We ran r2SCAN (VASP, free layers: 2, k points: 12, layers: 6, spin orbit: False) on chemisorbed oxygen on Os/Ru(0001) capped with one monolayer of Ru and found that its adsorption energy of oxygen at a coverage of 1/4 ML is -3.09 eV and its frequency of the oxygen vibration normal to the surface at 1/4 ML coverage is 514 cm^-1. We ran hybrid DFT (HSE06) on Bi migrating at the Si(001)–SiO2 boundary (path Si⁰→Si³⁺→O, model A, entry #1, r(Si–Si) = 2.39 Å, θ(Si–O–Si) = 118°) and found that its final-state energy relative to the initial state of the hop is 0.360 eV and its migration barrier is 1.01 eV. We ran r2SCAN (our DFT code, on VASP's structure, k points: 4) on B-doped a-Ti0.33(Si,Ge)0.67/Si0.5Ge0.5 contact sample 2 (dopant on Si site 1, plane 1, coordination: 2 Ge + 2 Si) and found that its energy change on segregation from the bulk is 0.15 eV and its electron Schottky barrier shift ΔφBn is 0.215 eV. When oxygen on a monolayer of Tc on Ir(111) at +1% strain is calculated with the mean of r2SCAN and BEEF-vdW, the adsorption energy of oxygen at a coverage of 1/4 ML is -3.81 eV and the energy of interchanging the first and second layers of the O-covered surface is 0.44 eV/atom. We ran LDA (VASP, on a learned potential's structure, mesh ang: 32) on a (10-11) boundary between ruthenium grains with interstitial oxygen impurities in cavities 1 and 2 and found that its per-defect segregation energy is -1.99 eV and its EGB is -4.28 J/m^2. We ran r2SCAN (VASP, on a learned potential's structure, cutoff ev: 450, mesh ang: 32, semicore: True) on Mo Σ11(332) GB + O_Mo (loose site) + S_Mo (tight site) and found that its per-defect segregation energy is -1.66 eV. We ran hybrid DFT (HSE06) on the Si⁰–Si²⁺–O pathway for silicon migration (entry 35, Si–Si distance of 2.37 Å and Si–O–Si angle of 142°) in model A of the interface between (001) silicon and SiO2 and found that its E_f (relative to the atom in c-Si) is 4.21 eV. When Cu Σ5(100) twist GB + O_Cu (tight site) is calculated with r2SCAN (CP2K, on a learned potential's structure, mesh ang: 28, transmission mesh ang: 130), the area-specific resistance (ASR) is 0.49 fΩ m². We ran r2SCAN (VASP, unrelaxed, cells: 2, k points: 3, spin: False) on the As-on-Si defect in atomic layer 4 (site 1, next to 4 Si atoms) of the Si/amorphous Co0.50Si0.50 junction, sample 1 and found that its energy change on segregation from the bulk is -0.74 eV and its electron Schottky barrier shift ΔφBn is -0.570 eV. When the antimony dopant occupying germanium site 4 in atomic plane 3, surrounded by 1 Ti, 1 Ge and 3 Si atoms, in sample 4 of the interface between Si0.5Ge0.5 and amorphous Ti0.33(Si,Ge)0.67 is calculated with r2SCAN (VASP, relaxed, k points: 4, spin orbit: False), the energy change on segregation from the bulk is -0.33 eV, the electron Schottky barrier shift ΔφBn is -0.350 eV and the V_doped − V_undoped is 6.03 Å³. When Sb for Si in the film (site 22, with 8 Ti and 2 Si as neighbours) at a contact of amorphous Ti0.50Si0.50 on Si, wide sample 4 is calculated with DFT (r2SCAN), the V_doped − V_undoped is 6.37 Å³, the residual energy following removal of the dopant impurity is 0.0035 eV and the magnitude of the residual volume change after removing the dopant is 0.037 Å³. We ran r2SCAN (VASP) on O on 2 ML Pd/Pt(111) and found that its adsorption energy of oxygen at a coverage of 1/4 ML is -1.44 eV. When a Ru (10-11) grain boundary with O at interstitial site 1, substitutional C at the loose site and substitutional S at the tight site is calculated with LDA (SIESTA, on a learned potential's structure, single-ζ), the area-specific resistance (ASR) is 1.641 fΩ m². When the Ru (10-12) grain boundary with P at interstitial site 2 is calculated with DFT (r2SCAN), the per-defect segregation energy is -1.13 eV and the excess volume Vex is 0.683 Å. We ran DFT (r2SCAN) on the As_Si defect at film site 1 of Si/a-Ti0.50Si0.50 interface sample 6 (coordination environment: 2 Ti, 4 Si) and found that its V_doped − V_undoped is 2.18 Å³, its residual energy following removal of the dopant impurity is 0.00063 eV and its magnitude of the residual volume change after removing the dopant is 0.35 Å³. When O on Os(0001) under +5% strain is calculated with BEEF-vdW (Quantum ESPRESSO, free layers: 2, k points: 12, layers: 4), the differential O chemisorption energy (1/2 → 1 ML) is -1.81 eV. When a Σ17(410) grain boundary in Cu with its roomy atom taken out is calculated with DFT (r2SCAN), the per-defect segregation energy is 0.0693 eV, the EGB is 1.737 J/m^2, the excess volume Vex is 0.810 Å and the area-specific resistance (ASR) is 0.266 fΩ m². When a Σ5 twist (100) grain boundary in Cu with C in hole 1 is calculated with LDA (SIESTA, on a learned potential's structure, single-ζ), the area-specific resistance (ASR) is 0.505 fΩ m². We ran r2SCAN (our DFT code, on a learned potential's structure, coarse mesh) on a Σ19(331) grain boundary in Rh with N in hole 1 and found that its per-defect segregation energy is -0.97 eV and its EGB is 0.31 J/m^2. When a Σ5 twist (100) grain boundary in Cu with S in hole 3 and C for its roomy atom and its tight atom taken out is calculated with DFT (r2SCAN), the per-defect segregation energy is -0.38 eV and the excess volume Vex is 1.12 Å. When the O jump along Si⁰–Si²⁺–O in SiO2/Si(001) interface model A at a strain of +3.0% (entry 30, d(Si–Si) = 2.39 Å, ∠Si–O–Si = 141°) is calculated with r2SCAN (VASP, relaxed, cutoff ev: 650, mesh: 4), the final-state energy relative to the initial state of the hop is 5.08 eV. When a Σ11(113) iridium grain boundary with silicon occupying interstice 1 and hydrogen replacing the host atom at the tight site is calculated with LDA (VASP, on a learned potential's structure, grain ang: 16, mesh ang: 48, relaxed ang: 10), the per-defect segregation energy is -0.6 eV and the EGB is -0.93 J/m^2. When a Σ5(310) GB in W with interstitial Cl at site 1 is calculated with r2SCAN (CP2K, on a learned potential's structure, f shell: True, mesh ang: 36, transmission mesh ang: 170), the area-specific resistance (ASR) is 1.796 fΩ m². We ran the mean of r2SCAN and BEEF-vdW on an O adlayer on a monolayer Ti film atop Pt on Pd(111) under an imposed strain of +3% and found that its adsorption energy of oxygen at a coverage of 1/4 ML is -6.61 eV, its differential adsorption energy of oxygen on going from 1/4 to 1/2 monolayer is -5.46 eV, its differential O chemisorption energy (1/2 → 1 ML) is -4.96 eV, its ΔWF at 1/4 ML coverage is 0.09 eV, its frequency of the oxygen vibration normal to the surface at 1/4 ML coverage is 457 cm^-1 and its energy of interchanging the first and second layers of the O-covered surface is 1.6 eV/atom.